First-principles data

According to DD-RSH-CAM, K on Si's site in 4H-SiC (P63mc) (on the 2a site with 4 C neighbours at a mean 1.88 Å) has a charge-state transition level (+/0) referenced to the VBM of 1.29 eV, a charge-state transition level (+/0) under the CBM of 2.05 eV, a charge-state transition level (0/-) referenced to the VBM of 1.80 eV, a charge-state transition level (0/-) under the CBM of 1.54 eV, a charge-state transition level (-/2-) referenced to the VBM of 2.24 eV and a charge-state transition level (-/2-) under the CBM of 1.10 eV. According to scalar-relativistic r²SCAN, an isolated pair of neutral He and Pd atoms (lowest electronic state found, spin-unrestricted) has a difference between the numbers of majority- and minority-spin electrons at 0.7 Å of 0.00, a difference between the numbers of majority- and minority-spin electrons at 0.8 Å of 0.00, a difference between the numbers of majority- and minority-spin electrons at 0.9 Å of 0.00, a difference between the numbers of majority- and minority-spin electrons at 1 Å of 0.00, a difference between the numbers of majority- and minority-spin electrons at 1.1 Å of 0.00 and a difference between the numbers of majority- and minority-spin electrons at 1.2 Å of 0.00. According to HSE06 on r²SCAN geometries, an O atom (bonded to 1 In, 1 Ga and 1 Zn; 3.42 Å from the defect) at interstitial H (charge +1; as a hydroxyl; nearest metals Zn at 2.3 Å, In at 2.4 Å, In at 2.5 Å, Zn at 2.6 Å and In at 3.0 Å) in a-In–Ga–Zn–O with cation ratio In:Ga:Zn = 5:1:6 (remark: such values missed their lab check; a learned potential made the glass) has a ¹⁷O quadrupole coupling constant (C_Q) of 5.25 MHz. At the HSE06-D3(BJ)//r²SCAN+rVV10 level, the reaction GeH4(g) + H* → GeH3* + H2(g) (exchange with a surface group; the two bonds swap partners) at a surface Si atom on H-covered Si(001)-2×1, strained by −3.0% in its plane (2.22 nm² surface cell) (remark: not checked against measurements) shows a binding energy before reaction (negative if bound) of -0.27 eV, a reaction energy with both reactants and products at infinite separation of -0.41 eV, an energy change from separated reactants to products still adsorbed on the surface of -0.47 eV and an energy required to desorb the gaseous product of 0.06 eV. At the r²SCAN+rVV10 level, a surface Si atom (bonded to 3 Co and Si, and to W of the adsorbate; level with the adsorbate-free surface's top heavy atom; one of 2 alike) beside reacted W(CO)6 (split into C5O5W (on Co and Si) and CO (on Co)) on adsorbate-free (111) surface of CoSi$_2$ with Si/Co/Si as its top three atomic layers (adsorbate coverage of 0.91 per nm²) (remark: other products may be lower) shows a Si-Co bond length (min) of 2.25 Å, a maximum bond distance r$_{max}$(Si–Co) of 2.29 Å, a bond distance R(Si–Si) of 2.59 Å and a surface–adsorbate Si–W bond length of 2.93 Å. At the RPBE level, a N interstitial defect in Al (Fm$\bar{3}$m) (in the most stable geometry along its diffusion pathway) (remark: the same calculation in PBEsol missed its lab check) shows a V$_{rel}$ of 10.8 Å³. According to rev-vdW-DF2//r²SCAN+rVV10, the reaction Al* + F* + Hacac(g) → Al(acac)* + HF(g) at a top Al atom (originally bonded to 5 F) on α-AlF$_3$ (11$\bar{2}$0) (1.39 nm² surface cell) (remark: not checked against measurements) has a reaction energy ΔE for taking up the ligand of -1.31 eV. At the rev-vdW-DF2//r²SCAN+rVV10 level, the reaction Ru(chd)(CO)3 → Ru(chd)(CO)2* + CO (Ru(chd)(CO)3 = tricarbonyl(1,3-cyclohexadiene)ruthenium) on methylated a-SiO$_2$ (SiOCH model) with 2.8 Si-CH$_3$ and 1.4 OH per nm² (1.45 nm² supercell) (remark: not checked against measurements; one patch of a glass that a learned potential made; the slab may have a lower form) shows a ΔE$_r$ for forming the adsorbed products from the non-interacting reactants of 0.74 eV, a reaction energy to the fully separated products, referenced to the separated reactants of 1.07 eV and an energy of desorption of the volatile product of 0.33 eV. According to r²SCAN+rVV10, a free-standing (001) film of 6 cation layers cut from tetragonal (P42/nmc) HfO2 (indexed on a 3.6 × 3.6 × 5.2 Å cell, with 3 H2O taken up on each face per 25 Å² cell) (remark: not checked against measurements; the film left that phase as it relaxed, and what it became depends on the search; some molecules are loosely bound and turn easily; sensitive to the arrangement of H) has a mean Bader charge of H2O bound to no cations (at the face with the lower vacuum level) of 0.00 e. According to ωB97X-D3(BJ), gaseous Sn(tBu)(NMe2)⁻ (doublet, anion of: (tert-butyl)(dimethylamido)tin) has a Sn partial atomic charge (Hirshfeld) of -0.15 e, a Hirshfeld partial charge of the t-Bu group of -0.41 e, a dimethylamido ligand charge (Hirshfeld) of -0.44 e, an integrated spin density on the Sn atom (Hirshfeld partitioning) of 0.80, a Hirshfeld spin population on the tert-butyl ligand of 0.11 and a Hirshfeld spin density on the NMe2 ligand of 0.09. According to ωB97X-D3(BJ), gaseous Si(SH)4⁻ (doublet, anion of: tetrakis(sulfanyl)silane) has a zero-point energy of 1.058 eV. According to r²SCAN + T-matrix, a Br-for-O substitution in MgO (Fm$\bar{3}$m) (q = +1) (remark: not checked against measurements; the defect's scattering is probably a little low; a weak resonance can come from the cell's size) has a resonant frequency of phonon–defect scattering of 5.1 THz. According to LAK, B2 ScCu (Pm-3m) (remark: not checked against measurements) has a ρ₀λ product (constant mean free path approximation) of 8.87 ×10⁻¹⁶ Ω m². At the PBEsol level, Sc,F-codoped polar orthorhombic ZrO$_2$ (Pca2₁) with Sc on 3.12% of cation sites and F on 1.56% of anion sites (zero external stress, single Zr$_{31}$ScO$_{63}$F SQS cell, lowest-lying free (unconstrained) switching path found, 32-f.u. cell) (remark: not checked against measurements; its saddle is one of uniform reversal) shows an activation barrier for ferroelectric switching of 42.7 meV per formula unit. At the r²SCAN+rVV10 level, the reaction Hf(NMe2)4 → C8H23HfN4* + H* (by C-H scission; Hf(NMe2)4 = tetrakis(dimethylamido)hafnium) at a full inhibitor layer of 3-hexyne (bound by hexyne → C6H9* + ½ H2; 3.3 per nm²) on clean (110) facet of Mo (1.54 nm² supercell) (remark: not checked against measurements) shows an E$_{TS}$ relative to the separated reactants of 1.51 eV, a barrier height measured from the adsorbed state of 2.28 eV and an inhibitor-induced shift in transition-state energy (inhibited minus uninhibited surface, each at its best site) of 4.76 eV. According to rev-vdW-DF2 with HSE06 band edges, a Ta interstitial defect in α-OSn (P4/nmm) (each chemical potential set to the energy per atom of the pure element) (remark: an unsure finite-size correction; a lower state may be missing; not checked against measurements) has an E$_{form}$ (E$_F$ at midgap) of 2.05 eV and a q minimizing the formation energy E$_f$(q) at E$_F$ = E$_g$/2 above the VBM of 0.00 e. At the harmonic transition-state theory on rev-vdW-DF2 level, the reaction Rh(C2H4)2(Cp)* → Rh(cyclo[CCHCHCHCH])(C2H4)2* + H* on Rh(111) precovered with 5.1 O per nm² (surface cell area 1.57 nm²) (remark: this method missed its lab check on clean surfaces' barriers; may be too fast, as any rise to the separated fragments isn't counted) shows a log10 k$_{fwd}$ (s⁻¹) at 200 °C of 9.3, a log10 k$_{fwd}$ (s⁻¹) at 300 °C of 9.8 and a log10 k$_{fwd}$ (s⁻¹) at 400 °C of 10.3. At the HSE06 + Boltzmann transport with a constant relaxation time level, CNb$_2$Sn MAX phase (r2SCAN-optimized geometry) (remark: the same calculation in r2SCAN missed its lab check on Hall coefficients for a constant mean free path; a component's sign depends on the scattering that is assumed) shows an ordinary low-field Hall coefficient R$_H$ for B ∥ a at 295 K (negative for electrons) of -3.54 ×10⁻¹⁰ m³/C, a 295 K low-field ordinary Hall coefficient (B along c, electrons negative, holes positive) of -0.024 ×10⁻¹⁰ m³/C and an ordinary Hall effect (OHE) coefficient averaged over orientations at 295 K (weak field, negative for electrons) of -2.37 ×10⁻¹⁰ m³/C. At the rev-vdW-DF2//r²SCAN+rVV10 level, the reaction [C6H6N]* + Hf(NMe2)4 → NMe2* + [C6H6N]Hf(NMe2)3 (Hf(NMe2)4 = tetrakis(dimethylamido)hafnium) at a full inhibitor layer of aniline (bound by aniline + OH* → C6H6N* + H2O; 4.2 per nm²), less one molecule per cell, on Cu2O(100) with 5.6 bridging OH per nm² (a model of copper's native oxide) (1.43 nm² cell) (remark: not checked against measurements; a higher saddle may lie on the way; an unconfirmed saddle) shows an E$_{TS}$ relative to the separated reactants of 1.81 eV and a barrier height measured from the adsorbed state of 2.58 eV. At the ωB97M-V//ωB97X-D3(BJ) level, the gas-phase dissociative electron attachment e⁻ + Mg(NMe2)(OH) → Mg(NMe2)⁻ + OH (remark: not checked against measurements) shows a thermodynamic threshold (T = 0 K) of 3.49 eV. At the r²SCAN on HSE06 geometries level, a defect pair of a N-for-O substitution and antisite Zn on the Ga sublattice in GaInO$_4$Zn (P2/m) (Ga and Zn ordered in rows, charge +3, spin 1/2, on the O site with 1 Ga and 3 In at a mean 2.15 Å, about C1 symmetry, nucleus: O with 1 N at 1.35 Å and 3 Zn at 2.07 to 2.19 Å, 1.35 Å from the atom with the most spin) shows a ¹⁷O NQCC of -11.2 MHz and a Voronoi atomic spin population ρ of 0.119 electrons. According to RPBE on rescaled r²SCAN geometries, a free-standing 0.49 nm diameter [110] nanowire of Al$_2$Cu (I4/mcm) (modeled as a periodic Al$_7$Cu$_4$ cell of 11 atoms) (remark: this method missed its lab check on elements' work functions; partly reconstructed from the ideal cut) has a workfunction ϕ of 4.07 eV. At the r²SCAN ΔSCF on r²SCAN+rVV10 geometries level, an S atom (in C2H5S; bonded to C, and to 2 Zn of the surface) of the adsorbed product of the step OH* + EtSH → SEt* + H2O on hydroxylated wurtzite ZnO(0001) with a bridging OH density of 5.6 × 10¹⁴ cm⁻² (adsorbate coverage of 0.92 per nm²) (remark: not checked against measurements; the slab has an unscreened polarization field; the product may have lower forms) shows a S 2p3/2 core-level shift relative to S bonded to H and C in gas-phase ethanethiol of -3.77 eV, an initial-state part of the S 2p3/2 shift (relative to S bonded to H and C in gaseous EtSH) of -1.42 eV and a final-state (screening) part of the S 2p3/2 shift (relative to S bonded to H and C in gaseous EtSH) of -2.35 eV. At the HSE06 level, a Ga atom (bonded to 4 O at 1.79 to 1.95 Å; 2.2 Å from the defect's centre; 0.4 Å into the amorphous InGa3Zn2O8 from the interface) at an O vacancy with added 2 H (charge +4; 1.1 Å into the amorphous Al2O3 from the interface) in a stack of amorphous InGa$_3$Zn$_2$O$_8$ capped with amorphous Al$_2$O$_3$ (remark: one small model of the interface; includes a wider rearrangement of the stack; atoms move off their sites; the passivant doesn't stay bonded at the defect) shows a q_Ga (IAO, ground state) of 1.12 e.